Computed values

We ran r2SCAN+rVV10 on the reaction Si-N-H* + Ti(NMe2)4 → Si-N-Ti(NMe2)3* + HNMe2 (next cycle's ligand exchange; following N-H* + SiCl4 → N-SiCl3* + HCl and then N-SiCl3* + NH3 → N-SiCl2(NH2)* + HCl and then N-SiCl2(NH2)* + NH3 → N-SiCl(NH2)2* + HCl and then N-SiCl(NH2)2* + NH3 → N-Si(NH2)3* + HCl; the grafted Si is bonded to one NH of the surface) on NH₂/NH-terminated β-Si₃N₄(0001) (6.0 and 6.0 nm⁻², respectively) (cell area 1.50 nm²) and found that its length of the new Ti-N bond in the product is 1.94 Å.